r2SCAN gives hexagonal PrNi5 in P6/mmm, No. 191 a G-modulus of 68 GPa and an elastic modulus of 177 GPa.

r2SCAN+rVV10 gives the orthorhombic Rb2CoSe2(130) surface in Ibam, No. 72 a specific surface energy of 0.31 J/m².

Experimentally, MgF2 (rutile, P42/mnm) has a bulk modulus of 97.1 GPa (single crystal, 298 K, isothermal, K' fixed at 5.1, X-ray diffraction compression). r2SCAN+rVV10 predicts that tetragonal MgF2 (magnesium fluoride) in I4_1/amd, No. 141 has a bulk modulus B0 of 81 GPa.

RPBE gives the (111) surface of PdInSn in F-43m (slab: large) a C adsorption energy (RPBE) of 4.59 eV, a DFT-RPBE CH3 adsorption energy of 0.85 eV and a ΔE(*C) − ΔE(*CH3) (GGA-RPBE) of 3.73 eV.

HSE06 gives monoclinic Rb2Bi4O11 in C2/m, No. 12 a calculated minimum direct band gap of 1.73 eV.

RPBE predicts that the monoclinic Pd2Au10Sn3(23-1) surface in Cm, No. 8 (slab: large) has a H adsorption energy (RPBE) of 0.05 eV, an O adsorption energy (RPBE) of 1.56 eV and a difference in energy of adsorption (H minus O) at the GGA-RPBE level of -1.51 eV.

r2SCAN predicts that the (010) surface of Ag23CuS8Br8 in Cm has a specific surface energy of 0.29 J/m².

r2SCAN predicts that the (121) surface of Cu24Al7Sn in Imm2 has a specific surface energy of 1.52 J/m².

r2SCAN gives the hexagonal Co5Si(10-10) surface in P6_3/mmc, No. 194 a work function of 4.73 eV.

r2SCAN predicts that rhombohedral Sc3O in R-3m, No. 166 (remark: the magnetic order is undecided) has a maximum on-site magnetic moment of 0.44 Bohr magnetons, a Js of 0.13 T, a Fermi-level spin polarization magnitude of 13 % and an energy by which FM order is favored over the best competing order of -1.1 meV per magnetic atom.

r2SCAN gives monoclinic LiCa3YMg3SeS7 in Cm, No. 8 a net magnetic moment μ of 0.00 μ_B/atom.

r2SCAN+rVV10 predicts that BeCO3 in P4122 has a volume of 10.0 A^3/atom.

r2SCAN gives γ-Ge3N4 in Fd-3m a calculated energy band gap of 2.64 eV.

HSE06, as a correction to r2SCAN predicts that the (010) surface of CaGdGaHfO6 in Pc (against: GaN) has a HSE06-calculated ionization energy (IE) of 7.64 eV and an E_vac − EC (HSE06) of 1.06 eV.

r2SCAN gives orthorhombic LiNb2O5 in Cmcm, No. 63 a bulk modulus B0 of 133 GPa.

r2SCAN predicts that trigonal MgHfAs2 in P3m1, No. 156 has a bulk modulus B0 of 75 GPa.

r2SCAN gives the (001) facet of orthorhombic FeB (iron monoboride) in Pccn, No. 56 (slab: large) an energy of hydrogen adsorption with the regularized-restored SCAN (r²SCAN) functional of -0.07 eV.

r2SCAN predicts that SrTh13RuS13 in P4/mmm has a ρ of 9.06 g/cm³, an E_hull (compound itself excluded from the hull) of 24 meV atom⁻¹, an energy of cohesion of 6.36 eV/atom and an electronic DOS g(EF) of 0.64 per eV per atom.

PBEsol predicts that the monoclinic Nb6O(111) surface in C2/m, No. 12 has a specific surface energy of 2.68 J/m².

r2SCAN gives monoclinic CuNiS4 in P2_1/c, No. 14 a volume of 15.6 A^3/atom.

r2SCANh predicts that rhombohedral Li3SiS in R-3m, No. 166 has a formation energy per atom of -0.97 eV/atom.

r2SCAN predicts that trigonal Hf5N6 in P-3m1, No. 164 has a formation energy per atom of -1.79 eV/atom.

r2SCAN gives orthorhombic CaGeWO6 in Pna2_1, No. 33 a net magnetic moment μ of 0.00 μ_B/atom.

r2SCAN predicts that a neutral Dy vacancy in DyRuSi2 in Cmcm (Dy-rich) has a ΔEf of 4.56 eV.

r2SCAN predicts that cubic IrO3 (iridium trioxide) in Im-3, No. 204 has a G-modulus of 92 GPa and an elastic modulus of 220 GPa.

When NaO2 (cubic, Fm-3m) is measured, the density is 2.2 g/cm³ (298 K). r2SCAN gives NaO2 in Cmce a ρ of 2.39 g/cm³ and an energy of cohesion of 3.11 eV/atom.

r2SCAN predicts that monoclinic BaLaPd2 in P2_1/m, No. 11 has a ρ of 7.23 g/cm³, an E_hull (compound itself excluded from the hull) of 8 meV atom⁻¹, an energy of cohesion of 4.25 eV/atom and an electronic DOS g(EF) of 0.56 per eV per atom.

r2SCAN predicts that orthorhombic CeAl4 in Imma, No. 74 has a volume of 20.0 A^3/atom.

r2SCAN+rVV10 predicts that the (012) facet of monoclinic Ca2O(O2) in P2/c, No. 13 (remark: perhaps lowered by a distortion) has a specific surface energy of 0.69 J/m².

HSE06 gives trigonal Ga2ZrSe4 in P3m1, No. 156 a volume of 28.2 A^3/atom.

a hydrogen-like model (on r2SCAN's band mass) predicts that interstitial H in WN2 in P6422 (remark: a hydrogen-like estimate) has a donor energy level below the bottom of the conduction band of 0.01 eV and an energy separation between the deepest defect level and the nearest band edge of 0.01 eV.

LDA gives the tetragonal La2Pt5B2(116) surface in P4/mmm, No. 123 a specific surface energy of 1.19 J/m².